Computed values

Within vdW-DF-cx, K2NaLiPbO4 (Cm) (remark: doubtful: it includes the strain energy of another functional's geometry) is found to have a K2Li2PbO4–K2Na2PbO4 mixing energy (C2/m endmembers as reference) of 58.10 meV atom⁻¹.